Computed values

IrBa2O4 in #139, on the lattice of Sr2IrO4 | r2SCAN+SOC | density of states within about 0.2 eV of the Fermi level: 0.404 states/eV per atom
In2AgSn2Co3 in #160, on the lattice of Co3Ni2AgIn2 | BEEF-vdW | density of states within about 0.2 eV of the Fermi level: 0.524 states/eV per atom | spin polarisation near the Fermi level: -1.15 % | largest spin moment on one atom: 0.535 μB
AlGa2Ni4Lu in #166, +1% biaxial strain in the (10-10) plane, other dimensions held | GGA-PBEsol | density of states within about 0.2 eV of the Fermi level: 0.497 states/eV per atom | energy relative to the unstrained cell: 2.384 meV/atom | mean in-plane stress, positive in tension: 2.746 GPa
SnCo2Mn in #225, +1.5% biaxial strain in the (111) plane, other dimensions held | BLYP | density of states within about 0.2 eV of the Fermi level: 0.325 states/eV per atom | mean Fermi velocity: 5.473 10⁵ m/s | spin polarisation near the Fermi level: 80.43 % | largest spin moment on one atom: 3.143 μB [observed: unstrained SnCo2Mn (L2_1, Fm-3m): ordered moment 4 μB (for Mn)]
Si2CGe in Pmc21, -1% biaxial strain in the (100) plane | r2SCAN-L | density of states within about 0.2 eV of the Fermi level: 0.057 states/eV per atom | energy relative to the unstrained cell: 3.194 meV/atom | mean in-plane stress, positive in tension: -3.271 GPa
Bi2AsSeCl in #119, at 2 GPa | WC | density of states within about 0.2 eV of the Fermi level: 0.109 states/eV per atom
PbTi2N in #166 | r²SCAN | density of states within about 0.2 eV of the Fermi level: 0.551 states/eV per atom | mean Fermi velocity: 4.684 10⁵ m/s
SnV in #191, -1% biaxial strain in the (10-10) plane | r²SCAN | density of states within about 0.2 eV of the Fermi level: 0.737 states/eV per atom | energy relative to the unstrained cell: 3.124 meV/atom | mean in-plane stress, positive in tension: -2.494 GPa
CrB-type ScSi in Cmcm, at 4 GPa | r²SCAN | density of states within about 0.2 eV of the Fermi level: 0.472 states/eV per atom | mean Fermi velocity: 4.692 10⁵ m/s
Sn2CuAuPd4 in #47, -4.5% biaxial strain in the (001) plane | GGA-PBEsol | density of states within about 0.2 eV of the Fermi level: 0.487 states/eV per atom | energy relative to the unstrained cell: 42.23 meV/atom | mean in-plane stress, positive in tension: -10.67 GPa
AlFe3Ti2 in #123 | PBEsol+SOC | density of states within about 0.2 eV of the Fermi level: 0.949 states/eV per atom
NiCoSi2 in #26, +0.5% biaxial strain in the (001) plane | r2SCAN+rVV10 | density of states within about 0.2 eV of the Fermi level: 0.312 states/eV per atom
Nb3ZrSi2 in #42, +2% biaxial strain in the (010) plane | v2-sregTM | density of states within about 0.2 eV of the Fermi level: 0.685 states/eV per atom
Al3Cu2 in #164, +2.4% uniaxial strain along [1-100] | SCAN | density of states within about 0.2 eV of the Fermi level: 0.249 states/eV per atom
LaCoPtSi2 in P4/nmm, on the lattice of LaIrPtSi2 | r²SCAN | density of states within about 0.2 eV of the Fermi level: 0.506 states/eV per atom | spin polarisation near the Fermi level: 2.22 % | shear modulus (Hill average): 55.21 GPa | Young's modulus (Hill average): 142.1 GPa | elastic constant C11: 206.4 GPa | elastic constant C12: 55.73 GPa
TiBr2Cl in #40 | HSE | density of states within about 0.2 eV of the Fermi level: 0.093 states/eV per atom | spin polarisation near the Fermi level: 2.05 % | largest spin moment on one atom: 0.139 μB
Sc3VO6 in R3 | WC | density of states within about 0.2 eV of the Fermi level: 0.600 states/eV per atom | spin polarisation near the Fermi level: 100 % | largest spin moment on one atom: 1.741 μB
CuMnY2Si4 in #38 | r²SCAN | density of states within about 0.2 eV of the Fermi level: 0.409 states/eV per atom | spin polarisation near the Fermi level: -30.05 % | largest spin moment on one atom: 2.368 μB
PdPt4MgSb in #123 | v2-sregTM | density of states within about 0.2 eV of the Fermi level: 0.368 states/eV per atom
MgIrLi2 in I4/mmm | AM05 (remark: doubtful: the k-mesh, or the interpolation on it, may be too coarse) | density of states within about 0.2 eV of the Fermi level: 0.479 states/eV per atom | mean Fermi velocity: 4.444 10⁵ m/s
GaY2Sc2Sb5 in #166 | r2SCAN+SOC | density of states within about 0.2 eV of the Fermi level: 0.452 states/eV per atom
AgW in #221, at 3 GPa | GGA-PBEsol | density of states within about 0.2 eV of the Fermi level: 1.218 states/eV per atom | mean Fermi velocity: 3.918 10⁵ m/s
BiSn2AgNi3 in #8 | BLYP | density of states within about 0.2 eV of the Fermi level: 0.542 states/eV per atom
Al4Ir5Hf in #123 | LDA | density of states within about 0.2 eV of the Fermi level: 0.231 states/eV per atom
ZrTaSnS6 in Cm, +1% biaxial strain in the (001) plane | rev-vdW-DF2 | density of states within about 0.2 eV of the Fermi level: 0.271 states/eV per atom | energy relative to the unstrained cell: 0.960 meV/atom | mean in-plane stress, positive in tension: 0.756 GPa
V4Cr in R-3m | HSE | density of states within about 0.2 eV of the Fermi level: 0.914 states/eV per atom
hexagonal Ni3N, +3% biaxial strain in the (10-10) plane, other dimensions held | vdW-DF2 | density of states within about 0.2 eV of the Fermi level: 0.656 states/eV per atom
Cu | AM05 | density of states within about 0.2 eV of the Fermi level: 0.299 states/eV per atom | mean Fermi velocity: 10.82 10⁵ m/s
Sc2YSb3 in #139 | r²SCAN | density of states within about 0.2 eV of the Fermi level: 0.130 states/eV per atom | shear modulus (Hill average): 39.94 GPa | Young's modulus (Hill average): 99.90 GPa | elastic constant C11: 115.9 GPa | elastic constant C12: 60.14 GPa | elastic constant C13: 23.09 GPa
MoTiS2Te2 in #156, on the lattice of ZrMoS2Te2 | rev-vdW-DF2 | density of states within about 0.2 eV of the Fermi level: 0.421 states/eV per atom
TaNaF3 in #74 | LDA (remark: doubtful: a missing or small moment may come from starting with too little spin, or none) | density of states within about 0.2 eV of the Fermi level: 0.365 states/eV per atom
Sn2Si2CGe3 in #35 | GGA-PBEsol | density of states within about 0.2 eV of the Fermi level: 0.203 states/eV per atom